First-principles data

## HfZrAg [P4/mmm, No. 123]
HSE06 results
density of states within about 0.2 eV of the Fermi energy: 0.348 states/eV per atom

## Au8Ge [I4/mmm, No. 139], neutral germanium-on-gold antisite defect (Ge(Au)) (next to 11 Au and 1 Ge), 27-atom cell
BEEF-vdW results
density of states within about 0.4 eV of the Fermi energy: 0.328 states/eV per atom

## tantalum tetratelluride [Cccm, No. 66], cobalt-for-tantalum substitution (Co(Ta)), 1 in 8
PBEsol results
unit cell dimension a: 9.176 angstrom
unit-cell edge length b: 9.204 angstrom
lattice parameter c: 6.847 angstrom
average bond length at the dopant site (8 nearest neighbors): 2.747 angstrom
ΔV/V (per-atom volumes): 0.677 %

## Zr3Zn3N [Fd-3m, No. 227], tantalum-for-zirconium substitution (Ta(Zr)), 1 in 12
r2SCAN+SOC results
density of states within about 0.4 eV of the Fermi energy: 0.593 states/eV per atom

## CsRbGeCl3Br [Amm2, No. 38]
HSE06 results
volumetric mass density: 3.250 g/cc
average nearest-neighbor distance: 2.915 angstrom
unit cell dimension a: 7.478 angstrom
unit-cell edge length b: 7.470 angstrom
lattice parameter c: 17.46 angstrom
mean bond length at the Cs site for 9-fold coordination: 3.675 angstrom

## TaCo4Al5 (1 0 1) surface [P4/mmm, No. 123], 11.1 Å film
r2SCAN-L results
remark: doubtful: it includes the strain energy of another functional's geometry
surface energy γ: 2.77 J m-2

## OsOF3 [Cmcm, No. 63], ultrathin sheet, 1 layer
rVV10 results
energy of cleavage: 0.52 J m-2

## NiAuSn3 [P21/c, No. 14]
PBEsol results
density of states within about 0.4 eV of the Fermi energy: 0.440 states/eV per atom
Hill shear modulus: 23.72 GPa
VRH Young's modulus: 65.24 GPa
ν_H: 0.376
longitudinal wave speed c_L in a polycrystal: 3.445 km/s
aggregate shear-wave velocity V_S: 1.538 km/s

## Hf2SnS6 [P-31m, No. 162], ultrathin sheet, 3 layers
rVV10 results
energy of cleavage: 0.37 J m-2

## NbRhPtCu (1 0 0) surface [I-4m2, No. 119], 7.8 Å film
LDA results
workfunction: 4.99 eV

## HfTiTe4 [P2/m, No. 10], bismuth-for-hafnium substitution (Bi(Hf)), 1 in 4
r2SCAN+D3(BJ) results
density of states within about 0.4 eV of the Fermi energy: 0.277 states/eV per atom

## MgPd2Ag6 [C2/m], (100) surface, 11.5 Å film
r2SCAN results
surface energy γ: 1.12 J m-2

## WMo3Se7Te [Pm, No. 6], neutral tungsten-on-molybdenum antisite defect (W(Mo)) (next to 6 Se), 24-atom cell
HSE06 results
computed largest E_g near the Fermi energy: 1.328 eV
computed energy gap between occupied and unoccupied states: 1.328 eV

## Ir2CuZn5 [I4/mmm, No. 139], palladium-for-iridium substitution (Pd(Ir)), 1 in 8
r2SCAN-L results
remark: doubtful: it includes the strain energy of another functional's geometry
energy of substitution: -0.40 eV

## Ti2TaAl9 [P-1, No. 2], zinc-for-aluminum substitution (Zn(Al)) (site 3 of 4), 1 in 18
r2SCAN results
unit cell dimension a: 5.064 angstrom
unit-cell edge length b: 5.408 angstrom
lattice parameter c: 7.403 angstrom
average bond length at the dopant site (12 nearest neighbors): 2.811 angstrom
ΔV/V (per-atom volumes): -0.037 %

## MoSSe [Pnnm, No. 58], ultrathin sheet, 3 layers
HISS+SOC results
computed minimum direct band gap: 2.007 eV
directionally averaged hole effective mass (harmonic mean): 0.971 mₑ

## Ta3WCu4Al4 [Cm, No. 8], neutral vacancy on the tantalum sublattice (V(Ta)) (next to 5 Al, 7 Cu, 3 Ta and 1 W), 36-atom cell, from the pure elements
LDA results
remark: doubtful: it includes the strain energy of another functional's geometry
defect formation energy: 4.08 eV

## Zn6S4SeTe [Cm, No. 8], neutral native selenium interstitial (Se(i)), 36-atom cell
r2SCAN results
computed largest E_g near the Fermi energy: 1.631 eV
computed energy gap between occupied and unoccupied states: 1.631 eV

## Sn4GeSSe9 [Cm, No. 8]
LDA results
remark: doubtful: the gap is so narrow that the bands may be inverted
directionally averaged hole effective mass (harmonic mean): 0.383 mₑ

## NiAl2 (1 0 0) surface [I4/mmm, No. 139], 10.0 Å film
HSE03 results
computed energy gap: 0.00 eV

## KInSbH (11-20) surface [R3m, No. 160], 13.6 Å film
MS-PBEl results
remark: doubtful: it includes the strain energy of another functional's geometry
surface energy γ: 0.34 J m-2

## Ag6GaAl [P4/mmm]
PBEsol results
density of states within about 0.4 eV of the Fermi energy: 0.289 states/eV per atom

## CsSe3 [P-1, No. 2]
HSE06 results
volume per atom: 38.0 Å^3/atom

## FePt2Ni [P4/mmm, No. 123], ruthenium-for-platinum substitution (Ru(Pt)), 1 in 16
vdW-DF2 results
remark: doubtful
total magnetic moment per cell: 35.07 Bohr magnetons